Calculated properties

## ScNa2H5 (space group P4/mmm, tetragonal)
PBEsol results
remark: doubtful
mean electronic relative permittivity: 3.514
long-wavelength refractive index (mean over directions): 1.875

## Na4HgP2 (space group R-3m), -0.75% uniaxial strain along [0001]
PBEsol results
remark: doubtful
mean electronic relative permittivity: 6.091
long-wavelength refractive index (mean over directions): 2.468

## Bi3Mg4Rb (space group P4/mmm, tetragonal)
r2SCAN+D4 results
remark: doubtful
mean electronic relative permittivity: 9.331
long-wavelength refractive index (mean over directions): 3.055

## Zn2Cd3MgSe6 (space group P3m1, trigonal)
PBEsol results
remark: doubtful
mean electronic relative permittivity: 7.210
long-wavelength refractive index (mean over directions): 2.685

## ScRbO2 (space group R-3m, rhombohedral)
LDA results
mean electronic relative permittivity: 4.107
long-wavelength refractive index (mean over directions): 2.026
birefringence (extraordinary less ordinary index): -0.139

## 4H-germanium carbide, [0001] axis strained uniaxially by -4.5%
LDA results
mean electronic relative permittivity: 7.841
long-wavelength refractive index (mean over directions): 2.800
birefringence (extraordinary less ordinary index): -0.073

## O3-NaCoO2 (space group R-3m), +1% uniaxial strain along [1-100], other dimensions held
PBEsol results
remark: doubtful
mean electronic relative permittivity: 8.280
long-wavelength refractive index (mean over directions): 2.877

## Zn5CdS5Se (space group P3m1, trigonal)
PBEsol results
remark: doubtful
mean electronic relative permittivity: 6.302
long-wavelength refractive index (mean over directions): 2.510

## TiGeO4 (space group Cmmm)
PBEsol results
remark: doubtful
mean electronic relative permittivity: 5.978
long-wavelength refractive index (mean over directions): 2.445

## higher manganese silicide Mn4Si7, [001] axis strained uniaxially by -1.6%
PBEsol results
remark: doubtful
mean electronic relative permittivity: 25.82
long-wavelength refractive index (mean over directions): 5.081

## Nb2SrS6 (space group P-31m, trigonal)
PBEsol results
remark: doubtful
mean electronic relative permittivity: 12.15
long-wavelength refractive index (mean over directions): 3.486

## HgLiCsTe2 (space group I-4m2, tetragonal)
LDA results
remark: doubtful
mean electronic relative permittivity: 8.051
long-wavelength refractive index (mean over directions): 2.837

## Al2BAs3 (space group Imm2, orthorhombic), strained +2.25% in shear between [001] and [100]
PBEsol results
remark: doubtful
mean electronic relative permittivity: 10.86
long-wavelength refractive index (mean over directions): 3.295

## AgSr2LiP2 (space group P-6m2, hexagonal)
PBEsol results
remark: doubtful
mean electronic relative permittivity: 10.94
long-wavelength refractive index (mean over directions): 3.307

## zinc-blende SnC (space group F-43m)
PBEsol results
remark: doubtful
mean electronic relative permittivity: 10.32
long-wavelength refractive index (mean over directions): 3.212

## K2TeO2F4 (space group I4/m, tetragonal)
HLE16 results
mean electronic relative permittivity: 1.937
long-wavelength refractive index (mean over directions): 1.392
birefringence (extraordinary less ordinary index): 0.055

## Ag2ClI (space group P3m1), +1% uniaxial strain along [11-20]
PBEsol results
remark: doubtful
mean electronic relative permittivity: 4.977
long-wavelength refractive index (mean over directions): 2.231

## RhNaS2 (space group R3m, rhombohedral)
PBEsol results
remark: doubtful
mean electronic relative permittivity: 11.63
long-wavelength refractive index (mean over directions): 3.410

## sodium bismuth sulfide (space group R-3m, rhombohedral), input structure in space group R-3m
PBEsol results
mean electronic relative permittivity: 8.643
long-wavelength refractive index (mean over directions): 2.940

## TlSrO6Cl (space group P312, trigonal)
PBEsol results
remark: doubtful
mean electronic relative permittivity: 4.375
long-wavelength refractive index (mean over directions): 2.092

## ordered InSe0.5S0.5 (space group P2/m, monoclinic)
HLE16 results
mean electronic relative permittivity: 9.074
long-wavelength refractive index (mean over directions): 3.012

## B5P2AsSb2 (space group P1, triclinic), P1 ordered phase, 56% dissimilar pairs
PBEsol results
mean electronic relative permittivity: 10.86
long-wavelength refractive index (mean over directions): 3.295

## Sr5Bi2OS (space group P4/mmm)
PBEsol results
remark: doubtful
mean electronic relative permittivity: 10.15
long-wavelength refractive index (mean over directions): 3.186

## InAlCuAgSe4 (space group I-4, tetragonal)
HLE16 results
remark: doubtful
mean electronic relative permittivity: 5.962
long-wavelength refractive index (mean over directions): 2.442

## C4H10N4Se2 (space group P21/c)
r2SCAN+D3(BJ)-ATM results
mean electronic relative permittivity: 3.348
long-wavelength refractive index (mean over directions): 1.830

## Zn2HgBe2Te5 (space group I-4m2, tetragonal)
PBEsol results
remark: doubtful
mean electronic relative permittivity: 9.662
long-wavelength refractive index (mean over directions): 3.108

## In2CS (space group I-42d, tetragonal)
PBEsol results
remark: doubtful
mean electronic relative permittivity: 9.382
long-wavelength refractive index (mean over directions): 3.063

## C18H4F4N4Te4 (space group P-1)
r2SCAN+D4 results
remark: doubtful
mean electronic relative permittivity: 4.600
long-wavelength refractive index (mean over directions): 2.145

## ordered Ga0.2Al0.8As0.4Sb0.6 (space group I-4m2, tetragonal)
AK13 results
mean electronic relative permittivity: 9.192
long-wavelength refractive index (mean over directions): 3.032

## AuCsBr2I (space group I4/mmm, tetragonal)
GAM results
remark: doubtful
mean electronic relative permittivity: 6.338
long-wavelength refractive index (mean over directions): 2.518

## Ag3BrI2 (space group Imm2)
PBEsol results
remark: doubtful
mean electronic relative permittivity: 5.415
long-wavelength refractive index (mean over directions): 2.327

## BiSr2I (space group R-3m, rhombohedral)
PBEsol results
remark: doubtful
mean electronic relative permittivity: 7.559
long-wavelength refractive index (mean over directions): 2.749